First-principles data

formula	case	functional	remark	result
β-Si3N4 (0001) with surface densities of 6.0 nm⁻² for NH2 and 6.0 nm⁻² for NH	surface N atom (bonded to 2 H and Si, and to Al of the adsorbate; donating an H bond to N; level with the adsorbate-free surface's top heavy atom) beside intact adsorbed AlEt3, coverage 0.67 per nm²	r2SCAN+rVV10	-	shortest bond length N-H 1.02 Å; longest bond length N-H 1.03 Å; bond length N-Si 1.78 Å; bond length N-Al (to the adsorbate) 2.03 Å; hydrogen-bond length from H to its acceptor (donated to N) 1.98 Å
amorphous InGaZnO4 with 6.9 OH per nm²	N atom (bonded to 3 H, and to Ga of the surface; donating an H bond to O) of intact adsorbed NH3, coverage 0.86 per nm²	r2SCAN+rVV10	one small patch, and a learned potential made the glass; the surface is metastable, as it has a lower form	shortest bond length N-H 1.01 Å; longest bond length N-H 1.03 Å; bond length N-Ga (to the surface) 2.12 Å; hydrogen-bond length from H to its acceptor (donated to O) 1.87 Å; height above the adsorbate-free surface's top heavy atom -0.3 Å